Calculated properties

| Formula | Theory | Remark | Result |
|---|---|---|---|
| glassy Sb36Se26Te38 | r2SCAN+rVV10 | a learned potential made the glass; this method failed its lab check; its conductivities tend to be low | Allen-Feldman thermal conductivity at 100 K 0.154 W/(m K); Allen-Feldman thermal conductivity at 150 K 0.161 W/(m K); Allen-Feldman thermal conductivity at 200 K 0.164 W/(m K); Allen-Feldman thermal conductivity at 250 K 0.166 W/(m K); Allen-Feldman thermal conductivity at 400 K 0.167 W/(m K); Allen-Feldman thermal conductivity at 500 K 0.167 W/(m K) |
| glassy As13Ge10Te77 | r2SCAN+rVV10 | a learned potential made the glass; this method failed its lab check; its conductivities tend to be low | Allen-Feldman thermal conductivity at 600 K 0.127 W/(m K) |
| glassy Al0.46La0.36Hf0.18O1.59 | r2SCAN+rVV10 | a learned potential made the glass; this method failed its lab check; its conductivities tend to be low | Allen-Feldman thermal conductivity at 100 K 0.375 W/(m K); Allen-Feldman thermal conductivity at 150 K 0.527 W/(m K); Allen-Feldman thermal conductivity at 200 K 0.639 W/(m K); Allen-Feldman thermal conductivity at 250 K 0.719 W/(m K); Allen-Feldman thermal conductivity at 400 K 0.849 W/(m K); Allen-Feldman thermal conductivity at 500 K 0.890 W/(m K) |
| glassy Ge28S52Se20 | r2SCAN+rVV10 | a learned potential made the glass; this method failed its lab check; its conductivities tend to be low | Allen-Feldman thermal conductivity at 100 K 0.143 W/(m K); Allen-Feldman thermal conductivity at 150 K 0.158 W/(m K); Allen-Feldman thermal conductivity at 200 K 0.165 W/(m K); Allen-Feldman thermal conductivity at 250 K 0.170 W/(m K); Allen-Feldman thermal conductivity at 400 K 0.176 W/(m K); Allen-Feldman thermal conductivity at 500 K 0.177 W/(m K) |
| amorphous Ge24Se60S16 | r2SCAN+rVV10 | a learned potential made the glass; this method failed its lab check; its conductivities tend to be low | Allen-Feldman thermal conductivity at 100 K 0.118 W/(m K); Allen-Feldman thermal conductivity at 150 K 0.126 W/(m K); Allen-Feldman thermal conductivity at 200 K 0.129 W/(m K); Allen-Feldman thermal conductivity at 250 K 0.131 W/(m K); Allen-Feldman thermal conductivity at 400 K 0.133 W/(m K); Allen-Feldman thermal conductivity at 500 K 0.134 W/(m K) |
| glassy Si0.72H0.28 (density 2.260 g/cm³) | r2SCAN+rVV10 | a learned potential made the glass; this method failed its lab check; its conductivities tend to be low | Allen-Feldman thermal conductivity at 600 K 0.667 W/(m K) |
| glassy As43Se57 | r2SCAN+rVV10 | a learned potential made the glass; this method failed its lab check; its conductivities tend to be low | Allen-Feldman thermal conductivity at 600 K 0.157 W/(m K) |
| amorphous Zn52Ge28W20 oxide | r2SCAN+rVV10 | a learned potential made the glass; this method failed its lab check; its conductivities tend to be low | Allen-Feldman thermal conductivity at 100 K 0.381 W/(m K); Allen-Feldman thermal conductivity at 150 K 0.482 W/(m K); Allen-Feldman thermal conductivity at 200 K 0.545 W/(m K); Allen-Feldman thermal conductivity at 250 K 0.589 W/(m K); Allen-Feldman thermal conductivity at 400 K 0.661 W/(m K); Allen-Feldman thermal conductivity at 500 K 0.685 W/(m K) |
| glassy Ta0.66Bi0.14La0.12Zr0.08O2.2 | r2SCAN+rVV10 | a learned potential made the glass; this method failed its lab check; its conductivities tend to be low | Allen-Feldman thermal conductivity at 600 K 0.787 W/(m K) |
| glassy Se52Si21Te27 | r2SCAN+rVV10 | a learned potential made the glass; this method failed its lab check; its conductivities tend to be low | Allen-Feldman thermal conductivity at 100 K 0.116 W/(m K); Allen-Feldman thermal conductivity at 150 K 0.123 W/(m K); Allen-Feldman thermal conductivity at 200 K 0.127 W/(m K); Allen-Feldman thermal conductivity at 250 K 0.129 W/(m K); Allen-Feldman thermal conductivity at 400 K 0.133 W/(m K); Allen-Feldman thermal conductivity at 500 K 0.134 W/(m K) |
| amorphous In16As7Se77 | r2SCAN+rVV10 | a learned potential made the glass; this method failed its lab check; its conductivities tend to be low | Allen-Feldman thermal conductivity at 100 K 0.139 W/(m K); Allen-Feldman thermal conductivity at 150 K 0.147 W/(m K); Allen-Feldman thermal conductivity at 200 K 0.150 W/(m K); Allen-Feldman thermal conductivity at 250 K 0.152 W/(m K); Allen-Feldman thermal conductivity at 400 K 0.153 W/(m K); Allen-Feldman thermal conductivity at 500 K 0.154 W/(m K) |
| glassy Si0.55Al0.27B0.11Ti0.07O1.81 | r2SCAN+rVV10 | a learned potential made the glass; the cells have voids; this method failed its lab check; its conductivities tend to be low | Allen-Feldman thermal conductivity at 600 K 1.08 W/(m K) |
| amorphous Ca50Si50 oxide | r2SCAN+rVV10 | a learned potential made the glass; this method failed its lab check; its conductivities tend to be low | Allen-Feldman thermal conductivity at 600 K 0.942 W/(m K) |
| glassy S13Sb52Se21Te14 | r2SCAN+rVV10 | a learned potential made the glass; this method failed its lab check; its conductivities tend to be low | Allen-Feldman thermal conductivity at 600 K 0.162 W/(m K) |
| amorphous Sn64In17Si10W9 oxide | r2SCAN+rVV10 | a learned potential made the glass; this method failed its lab check; its conductivities tend to be low | Allen-Feldman thermal conductivity at 600 K 0.813 W/(m K) |
| glassy La0.5Nb0.19Si0.17Bi0.14O1.775 | r2SCAN+rVV10 | a learned potential made the glass; this method failed its lab check; its conductivities tend to be low | Allen-Feldman thermal conductivity at 100 K 0.358 W/(m K); Allen-Feldman thermal conductivity at 150 K 0.465 W/(m K); Allen-Feldman thermal conductivity at 200 K 0.538 W/(m K); Allen-Feldman thermal conductivity at 250 K 0.588 W/(m K); Allen-Feldman thermal conductivity at 400 K 0.665 W/(m K); Allen-Feldman thermal conductivity at 500 K 0.689 W/(m K) |
| glassy Ta0.61Ti0.28Hf0.11O2.305 | r2SCAN+rVV10 | a learned potential made the glass; this method failed its lab check; its conductivities tend to be low | Allen-Feldman thermal conductivity at 600 K 0.870 W/(m K) |
| amorphous Zr78Ta22 oxide | r2SCAN+rVV10 | a learned potential made the glass; this method failed its lab check; its conductivities tend to be low | Allen-Feldman thermal conductivity at 600 K 1.13 W/(m K) |
| amorphous Hf oxynitride with 31% N | r2SCAN+rVV10 | a learned potential made the glass; this method failed its lab check; its conductivities tend to be low | Allen-Feldman thermal conductivity at 600 K 0.981 W/(m K) |
| amorphous 39.1Al2O3·37.7HfO2·17.4SiO2·5.8La2O3 | r2SCAN+rVV10 | a learned potential made the glass; this method failed its lab check; its conductivities tend to be low | Allen-Feldman thermal conductivity at 100 K 0.383 W/(m K); Allen-Feldman thermal conductivity at 150 K 0.565 W/(m K); Allen-Feldman thermal conductivity at 200 K 0.705 W/(m K); Allen-Feldman thermal conductivity at 250 K 0.809 W/(m K); Allen-Feldman thermal conductivity at 400 K 0.986 W/(m K); Allen-Feldman thermal conductivity at 500 K 1.04 W/(m K) |
| amorphous 72.8SnO2·15.6Ga2O3·11.6ZnO | r2SCAN+rVV10 | a learned potential made the glass; this method failed its lab check; its conductivities tend to be low | Allen-Feldman thermal conductivity at 600 K 0.932 W/(m K) |
| glassy Si0.75P0.11Mg0.08K0.06O1.885 | r2SCAN+rVV10 | a learned potential made the glass; this method failed its lab check; its conductivities tend to be low | Allen-Feldman thermal conductivity at 600 K 0.995 W/(m K) |
| amorphous 78HfO2·22La2O3 | r2SCAN+rVV10 | a learned potential made the glass; this method failed its lab check; its conductivities tend to be low | Allen-Feldman thermal conductivity at 100 K 0.412 W/(m K); Allen-Feldman thermal conductivity at 150 K 0.556 W/(m K); Allen-Feldman thermal conductivity at 200 K 0.660 W/(m K); Allen-Feldman thermal conductivity at 250 K 0.733 W/(m K); Allen-Feldman thermal conductivity at 400 K 0.845 W/(m K); Allen-Feldman thermal conductivity at 500 K 0.878 W/(m K) |
| glassy Al0.76Ba0.12Sr0.12OxNy (N/(N+O) = 0.31) | r2SCAN+rVV10 | a learned potential made the glass; this method failed its lab check; its conductivities tend to be low | Allen-Feldman thermal conductivity at 600 K 1.06 W/(m K) |